DFT results

Crystal; Space group; System; Functional; Remark; Result
Hf3MnIr2; P4/mmm; (110) surface, 4.6 Å film; PBEsol+SOC; -; theoretical band gap 0.00 eV
Hf4Ni4BiSb3; Fmm2; -; PET-OMat-S (machine-learned potential); doubtful: it includes the strain energy of another functional's geometry; energy of mixing from HfNiBi and HfNiSb in the Pmma structure -2.618 meV/atom
LaRu2GeSi; I4mm; -; GGA-PBEsol; -; density of states within about 0.2 eV of the Fermi level 0.449 states/eV per atom
(001)-oriented TiV5W6 surface; Immm, #71; 13.0 Å film; r²SCAN; -; "mean distance to the nearest neighbour 2.621 Å; distance between the film's outermost nuclei 10.86 Å; shortest distance between two atoms 2.582 Å"
Fe3Co2Ni2; R3m, #160; -; MEAM (force field); -; "elastic constant C44 57.76 GPa; Poisson's ratio (Hill average) 0.341; longitudinal speed of sound in a polycrystal 5.852 km/s; transverse speed of sound in a polycrystal 2.877 km/s; elastic Debye temperature 427.8 K"
NbCrGaC; P6_3mc, #186; Si-for-C substitution, 1 in 8; r²SCAN; -; density of states within about 0.4 eV of the Fermi level 0.590 states/eV per atom
HfZrH4S4; C2/m, #12; -; rVV10; doubtful; hole mass (harmonic mean over directions) 0.404 m_e
(100)-oriented In4AlP2Sb3 surface; C2, #5; 14.6 Å film; r²SCAN; -; electron affinity 3.42 eV
(11-20)-oriented TiNbNi2Zn2 surface; P-3m1, #164; 8.5 Å film; GGA-PBEsol; -; density of states within about 0.2 eV of the Fermi level 0.968 states/eV per atom
In2Ga2AlN5; C2, #5; -; PET-OMat-S (machine-learned potential); without LO-TO splitting; highest zone-center phonon frequency 656 cm⁻¹
Mg12B23C; R32; far pair; DFT-LDA; -; density of states within about 0.4 eV of the Fermi level 0.216 states/eV per atom
Ba3ScSn2O9; P-3m1, #164; F-for-O substitution (next to 2 Sn), 1 in 18; SevenNet-0 (machine-learned potential); -; substitution energy -2.82 eV